DFT results

Q: What does r2SCAN give for MgAu₅Ga (P4/mmm, #123)?
A: The net spin moment is 0.00 μ_B/atom.

Q: What does r²SCANh give for Zn₂₆InS₂₇ (F-43m, #216) (remark: the magnetic order is undecided)?
A: The net spin moment is 0.01 μ_B/atom.

Q: What does r²SCAN+rVV10 give for Pr₄SbTe₃ (I4/mmm, #139) (remark: 4f moments left out)?
A: The net spin moment is 0.00 μ_B/atom.

Task: estimate the r2SCAN result for LuCu₂Ga (P6₃/mmc, #194).
Answer: net spin moment 0.00 μ_B/atom

Task: estimate the HSE06 result for magnesium orthostannate (Pbam, #55).
Answer: net spin moment 0.00 μ_B/atom

Task: estimate the r2SCAN result for Ca₂AsBr (R-3m, #166).
Answer: net spin moment 0.00 μ_B/atom

Task: estimate the r2SCAN result for antiperovskite Co₃CuN.
Answer: net spin moment 0.98 μ_B/atom

Task: estimate the r²SCAN+rVV10 result for La5PSe4 (I4/mmm).
Answer: net spin moment 0.00 μ_B/atom

Q: What does r2SCAN give for cubic zirconium(IV) pyrophosphate (Pa-3, #205)?
A: The net spin moment is 0.00 μ_B/atom.

Task: estimate the r2SCAN result for Ca2AgGa (Amm2).
Answer: net spin moment 0.00 μ_B/atom

Q: What does r²SCAN+rVV10 give for CaIn₃ (P6₃/mmc, #194)?
A: The net spin moment is 0.00 μ_B/atom.

Task: estimate the r²SCAN+rVV10 result for Pr₂Zn₂I (P6₃/mmc, #194) (remark: 4f moments left out).
Answer: net spin moment 0.00 μ_B/atom

Task: estimate the PBEsol result for dichromium carbide (Pnnm, #58).
Answer: net spin moment 0.00 μ_B/atom

Q: What does r²SCAN+rVV10 give for Mg₂₃Zn₈FeTe₃₂ (P-42m, #111) (remark: the magnetic order is undecided)?
A: The net spin moment is 0.06 μ_B/atom.

Q: What does r²SCANh give for Mg₂₄Zn₄Ni₃SnO₃₂ (I4/mmm, #139) (remark: the magnetic order is undecided)?
A: The net spin moment is 0.03 μ_B/atom.

Task: estimate the r2SCAN result for RbLi6TaO6 (R-3m).
Answer: net spin moment 0.00 μ_B/atom

Q: What does r2SCAN give for Sc3Ni2In3 (P-62m)?
A: The net spin moment is 0.00 μ_B/atom.

Task: estimate the PBEsol result for Nb2CrB2 (P4/mbm).
Answer: net spin moment 0.00 μ_B/atom

Q: What does r2SCAN give for TiV₆Mo₃ (P2₁/m, #11)?
A: The net spin moment is 0.00 μ_B/atom.

Task: estimate the r²SCAN+rVV10 result for Na₂In₂SiS₆ (Cc, #9).
Answer: net spin moment 0.00 μ_B/atom

Q: What does r2SCAN give for β-disilver telluride (P2₁/c, #14)?
A: The net spin moment is 0.00 μ_B/atom.

Q: What does r²SCAN+rVV10 give for Tl2PbSiTe4 (I-42m)?
A: The net spin moment is 0.00 μ_B/atom.

Task: estimate the r2SCAN result for NaCrO(AsO₄) (C2/c, #15).
Answer: net spin moment 0.25 μ_B/atom

Q: What does r2SCAN give for perovskite gadolinium indate (remark: the magnetic order is undecided)?
A: The net spin moment is 0.00 μ_B/atom.